First-principles data

RuSbP (Pmn2₁, no. 31), neutral V_Ru defect, 24-atom host supercell, chemical potentials taken from the elemental phases
functional: hybrid DFT (HSE06)
remark: doubtful: it includes the strain energy of another functional's geometry
formation energy: 4.30 eV

NaLiTeF₆ (P312, no. 149)
functional: DFT-PBEsol
remark: doubtful: the cell and its end members may not have kept one structure
mixing energy relative to Li₂TeF₆ and Na₂TeF₆ in the P312 structure: 28.91 meV/atom